Computed values

[r2SCAN] Al2Ca2SiO7 (P-421m): net magnetic moment μ = 0.0 μB/atom
[r2SCAN] Sc2Sr3O6 (R-3c): net magnetic moment μ = 0.0 μB/atom
[r²SCAN+rVV10] Cd2HgSe2S (Cmc21): net magnetic moment μ = 0.0 μB/atom
[r2SCAN] Cu2HfP2 (P-3m1): net magnetic moment μ = 0.0 μB/atom
[r2SCAN] MgMo2O5 (Cmcm): net magnetic moment μ = 0.0 μB/atom
[r2SCAN] PtY3 (Pnma): net magnetic moment μ = 0.1 μB/atom
[r²SCAN+U+rVV10] Cu3SiO4 (P4/n): net magnetic moment μ = 0.0 μB/atom
[r2SCAN] Co7Ti (Fm-3m): net magnetic moment μ = 1.3 μB/atom
[r2SCAN] TiZrCa2Si2O10 (P-1): net magnetic moment μ = 0.0 μB/atom
[r²SCAN+U] Ruddlesden–Popper Mn2Ca3O7 (Cmc21): net magnetic moment μ = 0.0 μB/atom
[HSE06] InBiS2 (R-3m): net magnetic moment μ = 0.0 μB/atom
[HSE06] chalcopyrite GaCuSe2 (I-42d): net magnetic moment μ = 0.0 μB/atom